Simulation summary

compound, system, method, remark, result
gas-phase reaction SiH2Cl2 → SiHCl2 + H, -, r²SCAN-D4//PBE0-D3(BJ), -, "bond dissociation enthalpy, ΔH_298 362.7 kJ mol⁻¹"
the gas-phase reaction TaFCl4 → TaCl4 + F, -, CCSD(T)//PBE0-D3(BJ), -, "bond dissociation enthalpy, ΔH_298 518.7 kJ mol⁻¹"
the gas-phase reaction Nb(NtBu)Et3 → Nb(NtBu)Et2 + Et, -, r²SCAN-D4//PBE0-D3(BJ), not checked against measurements, "bond dissociation enthalpy, ΔH_298 251.0 kJ mol⁻¹"
gas-phase reaction SnCl2(NH2)2 → SnCl2(NH2) + NH2, -, r²SCAN-D4//PBE0-D3(BJ), not checked against measurements, "bond dissociation enthalpy, ΔH_298 271.7 kJ mol⁻¹"
the gas-phase reaction SnCl3(OtBu) → SnCl3 + OtBu, -, ωB97M-V//PBE0-D3(BJ), not checked against measurements, "bond dissociation enthalpy, ΔH_298 310.2 kJ mol⁻¹; ΔrG (298 K, 1 bar) 255 kJ mol⁻¹; ΔrG (500 K, 1 bar) 216 kJ mol⁻¹; ΔrG (700 K, 1 bar) 176 kJ mol⁻¹"
the gas-phase reaction ZnCl(NHMe) → ZnCl + NHMe, -, CCSD(T)//PBE0-D3(BJ), not checked against measurements, "bond dissociation enthalpy, ΔH_298 320.7 kJ mol⁻¹"
gas-phase reaction Sc(SiH3)3 → Sc(SiH3)2 + SiH3, -, ωB97M(2)//PBE0-D3(BJ), not checked against measurements, "bond dissociation enthalpy, ΔH_298 210.1 kJ mol⁻¹"
gas-phase reaction Rh(iPr-amd)(cod) → Rh(cod) + iPr-amd, "cod: 1,5-cyclooctadiene, iPr-amd: N,N'-diisopropylacetamidinato", r²SCAN-D4//PBE0-D3(BJ), not checked against measurements, "bond dissociation enthalpy, ΔH_298 370.5 kJ mol⁻¹"
gas-phase reaction ZrCp(OEt)3 → ZrCp(OEt)2 + OEt, -, ωB97M(2)//PBE0-D3(BJ), not checked against measurements, "bond dissociation enthalpy, ΔH_298 447.1 kJ mol⁻¹"
gas-phase reaction Li(NH2) → Li + NH2, -, r²SCAN-D4//PBE0-D3(BJ), not checked against measurements, "bond dissociation enthalpy, ΔH_298 281.9 kJ mol⁻¹"
the gas-phase reaction MoF3 → MoF2 + F, -, ωB97M-V//PBE0-D3(BJ) in PySCF, -, "bond dissociation enthalpy, ΔH_298 528.0 kJ mol⁻¹"
gas-phase reaction Ni(EtCp)2 → Ni(EtCp) + EtCp, -, PBE0-D3(BJ), not checked against measurements, "bond dissociation enthalpy, ΔH_298 342.6 kJ mol⁻¹; ΔS of reaction at T = 298 K and p = 1 bar 205 J/(mol K)"
gas-phase reaction Ru(EtCp)Et(CO)2 → Ru(EtCp)(CO)2 + Et, -, ωB97M-V//PBE0-D3(BJ), not checked against measurements, "bond dissociation enthalpy, ΔH_298 217.7 kJ mol⁻¹; ΔrG (298 K, 1 bar) 157 kJ mol⁻¹; ΔrG (500 K, 1 bar) 115 kJ mol⁻¹; ΔrG (700 K, 1 bar) 73 kJ mol⁻¹"
gas-phase reaction Cu(nacnac)(thf) → Cu(nacnac) + THF, "nacnac: N,N'-dimethyl-2,4-pentanediiminato, thf: tetrahydrofuran", ωB97M(2)//PBE0-D3(BJ), this method missed its lab check, "bond dissociation enthalpy, ΔH_298 47.8 kJ mol⁻¹"
gas-phase reaction InMe3(OH2) → InMe3 + H2O, -, ωB97M(2)//PBE0-D3(BJ), this method missed its lab check, "bond dissociation enthalpy, ΔH_298 37.9 kJ mol⁻¹"
gas-phase reaction In(iPr-amd) → In + iPr-amd, "iPr-amd: N,N'-diisopropylacetamidinato", PBE0-D3(BJ), not checked against measurements; spin-orbit coupling is treated only roughly, "bond dissociation enthalpy, ΔH_298 308.0 kJ mol⁻¹; ΔS of reaction at T = 298 K and p = 1 bar 130 J/(mol K)"